Calculated properties

SiH2F* → SiHF* + H* on Mo(111)
functional: harmonic transition-state theory on r2SCAN+rVV10//rev-vdW-DF2
remark: the same calculation in rev-vdW-DF2 missed its lab check on barriers
log10 of the forward rate constant in s⁻¹ (200 °C): 10.6
log10 of the forward rate constant in s⁻¹ (300 °C): 11.1
log10 of the forward rate constant in s⁻¹ (400 °C): 11.4
log10 of the backward rate constant in s⁻¹ (300 °C, per site at unit coverages): 9.0

Ru(10-15): cyclo[C(CHC)CH(O)CHCHCHCH]* → cyclo[C(CHC)CH(O)CCHCHCH]* + H*
functional: harmonic transition-state theory on r2SCAN+rVV10//rev-vdW-DF2
remark: the same calculation in rev-vdW-DF2 missed its lab check on barriers
log10 of the forward rate constant in s⁻¹ (200 °C): -2.0
log10 of the forward rate constant in s⁻¹ (300 °C): 0.6
log10 of the forward rate constant in s⁻¹ (400 °C): 2.5
log10 of the backward rate constant in s⁻¹ (300 °C, per site at unit coverages): 2.9